Computed values

With DFT (PBE), we obtain for a neutral O vacancy (site 1 of 4) in rhombohedral MgZn2O3 (R3) (24-atom cell, chemical potentials of the pure elements) (remark: doubtful: it includes the strain energy of another functional's geometry) an E_form of 3.3 eV.